the homogeneous gas-phase protolytic reaction between W(NH2)F5 and NH3 producing W(NH2)2F4 and HF was studied in transition-state theory with Eckart tunneling on ωB97M-V//ωB97X-D3(BJ) (ωB97X-V for some structures) (remark: this method missed its lab check on rates), where its log10 of the ratio of reaction rate to collision rate at 100 °C in the high-pressure limit equals -14.0, its log10 of the ratio of reaction rate to collision rate at 200 °C in the high-pressure limit equals -12.1, its log10 of the ratio of reaction rate to collision rate at 300 °C in the high-pressure limit equals -10.9 and its log10 of the ratio of reaction rate to collision rate at 400 °C in the high-pressure limit equals -10.0.
the homogeneous gas-phase protolytic reaction between MoO2Br2 and PH3 producing MoO2(PH2)Br and HBr was studied in transition-state theory with Eckart tunneling on ωB97M-V//ωB97X-D3(BJ) (remark: this method missed its lab check on rates), where its log10 of the ratio of reaction rate to collision rate at 100 °C in the high-pressure limit equals -21.4, its log10 of the ratio of reaction rate to collision rate at 200 °C in the high-pressure limit equals -17.7, its log10 of the ratio of reaction rate to collision rate at 300 °C in the high-pressure limit equals -15.3 and its log10 of the ratio of reaction rate to collision rate at 400 °C in the high-pressure limit equals -13.5.
the gas-phase protolysis PtH(CH3)2Cp + H2 → PtH2(CH3)Cp + CH4 was studied in transition-state theory with Eckart tunneling on ωB97M-V//ωB97X-D3(BJ) (remark: this method missed its lab check on rates; part of the path wasn't followed, so the barrier may be higher), where its log10 of the ratio of reaction rate to collision rate at 100 °C in the high-pressure limit equals -30.9, its log10 of the ratio of reaction rate to collision rate at 200 °C in the high-pressure limit equals -25.1, its log10 of the ratio of reaction rate to collision rate at 300 °C in the high-pressure limit equals -21.3 and its log10 of the ratio of reaction rate to collision rate at 400 °C in the high-pressure limit equals -18.7.
the gas-phase reaction CH3CH2SH + SiCl(OSiH3)3 → HCl + Si(OSiH3)3(SCH2CH3) (second reactant: a molecular model of a chloride; surface modeled: silica) was studied in transition-state theory with Eckart tunneling on ωB97M-V//ωB97X-D3(BJ) (remark: not checked against measurements), where its log10 of the ratio of reaction rate to collision rate at 100 °C in the high-pressure limit equals -22.5, its log10 of the ratio of reaction rate to collision rate at 200 °C in the high-pressure limit equals -19.3, its log10 of the ratio of reaction rate to collision rate at 300 °C in the high-pressure limit equals -17.2 and its log10 of the ratio of reaction rate to collision rate at 400 °C in the high-pressure limit equals -15.7.
the gas-phase ligand exchange Ni(allyl)Cp + SiCl4 = NiClCp + SiCl3CH2CHCH2 was studied in transition-state theory with Eckart tunneling on ωB97M-V//ωB97X-D3(BJ) (remark: not checked against measurements; needs a change of spin, so may be far slower; another path, which needs no crossing of spins, may set the rate), where its base-10 logarithm of the probability of reaction per collision on the triplet surface at 100 °C in the high-pressure limit equals -20.7, its base-10 logarithm of the probability of reaction per collision on the triplet surface at 200 °C in the high-pressure limit equals -17.4, its base-10 logarithm of the probability of reaction per collision on the triplet surface at 300 °C in the high-pressure limit equals -15.2 and its base-10 logarithm of the probability of reaction per collision on the triplet surface at 400 °C in the high-pressure limit equals -13.7.
Within transition-state theory with Eckart tunneling on ωB97M-V//ωB97X-D3(BJ), the gas-phase abstraction Cu(P(CH3)3)(acac) + NH2 → Cu(CH3C(O)CHC(CH2)O)(P(CH3)3) + NH3 (acac: acetylacetonate) (remark: not checked against measurements) is found to have a log10 of the ratio of reaction rate to collision rate at 100 °C in the high-pressure limit of -7.4, a log10 of the ratio of reaction rate to collision rate at 200 °C in the high-pressure limit of -6.8, a log10 of the ratio of reaction rate to collision rate at 300 °C in the high-pressure limit of -6.4 and a log10 of the ratio of reaction rate to collision rate at 400 °C in the high-pressure limit of -6.1.
Within transition-state theory with Eckart tunneling on ωB97M-V//ωB97X-D3(BJ), the gas-phase ligand exchange WBr5 + SiH(CH3)3 → WHBr4 + SiBr(CH3)3 (remark: not checked against measurements; strong spin-orbit coupling is left out) is found to have a log10 of the ratio of reaction rate to collision rate at 100 °C in the high-pressure limit of -8.2, a log10 of the ratio of reaction rate to collision rate at 200 °C in the high-pressure limit of -7.8, a log10 of the ratio of reaction rate to collision rate at 300 °C in the high-pressure limit of -7.6 and a log10 of the ratio of reaction rate to collision rate at 400 °C in the high-pressure limit of -7.4.
Within transition-state theory with Eckart tunneling on ωB97M-V//ωB97X-D3(BJ), the vapor-phase conversion of ZrF4 and BCl3 into ZrClF3 and BCl2F by exchange of ligands (remark: not checked against measurements; overstated, as the saddle lies below the reactants) is found to have a log10 of the ratio of reaction rate to collision rate at 100 °C in the high-pressure limit of -2.8, a log10 of the ratio of reaction rate to collision rate at 200 °C in the high-pressure limit of -3.1, a log10 of the ratio of reaction rate to collision rate at 300 °C in the high-pressure limit of -3.3 and a log10 of the ratio of reaction rate to collision rate at 400 °C in the high-pressure limit of -3.4.
Within transition-state theory with Eckart tunneling on ωB97M-V//ωB97X-D3(BJ), the gas-phase oxidative-addition pathway from RuH2(PF3)3 + Si2H6 to RuH2(SiH3)2(PF3)3 (remark: this method missed its lab check on rates; overstated, as the saddle lies below the reactants; may be far slower at low pressure) is found to have a log10 of the ratio of reaction rate to collision rate at 100 °C in the high-pressure limit of -3.3, a log10 of the ratio of reaction rate to collision rate at 200 °C in the high-pressure limit of -3.9, a log10 of the ratio of reaction rate to collision rate at 300 °C in the high-pressure limit of -4.3 and a log10 of the ratio of reaction rate to collision rate at 400 °C in the high-pressure limit of -4.5.
the homogeneous gas reaction SnCl2 + CH3 → SnCl + CH3Cl (abstraction route) was studied in transition-state theory with Eckart tunneling on ωB97M-V//ωB97X-D3(BJ), where its log10 of the ratio of reaction rate to collision rate at 100 °C in the high-pressure limit equals -14.0, its log10 of the ratio of reaction rate to collision rate at 200 °C in the high-pressure limit equals -11.8, its log10 of the ratio of reaction rate to collision rate at 300 °C in the high-pressure limit equals -10.4 and its log10 of the ratio of reaction rate to collision rate at 400 °C in the high-pressure limit equals -9.3.
Within transition-state theory with Eckart tunneling on ωB97M-V//ωB97X-D3(BJ), the ligand-exchange channel of the gas-phase IrCl(CO)3 + SiH3N(CH3)2 reaction leading to Ir(N(CH3)2)(CO)3 + SiH3Cl (remark: not checked against measurements) is found to have a log10 of the ratio of reaction rate to collision rate at 100 °C in the high-pressure limit of -13.3, a log10 of the ratio of reaction rate to collision rate at 200 °C in the high-pressure limit of -11.9, a log10 of the ratio of reaction rate to collision rate at 300 °C in the high-pressure limit of -11.0 and a log10 of the ratio of reaction rate to collision rate at 400 °C in the high-pressure limit of -10.3.
the gas-phase oxidative-addition pathway from Ru(CH2CHCH2)2 + CH4 to RuH(CH2CHCH2)2(CH3) was studied in transition-state theory with Eckart tunneling on ωB97M-V//ωB97X-D3(BJ) (remark: this method missed its lab check on rates; may be far slower at low pressure), where its log10 of the ratio of reaction rate to collision rate at 100 °C in the high-pressure limit equals -8.5, its log10 of the ratio of reaction rate to collision rate at 200 °C in the high-pressure limit equals -7.6, its log10 of the ratio of reaction rate to collision rate at 300 °C in the high-pressure limit equals -7.0 and its log10 of the ratio of reaction rate to collision rate at 400 °C in the high-pressure limit equals -6.5.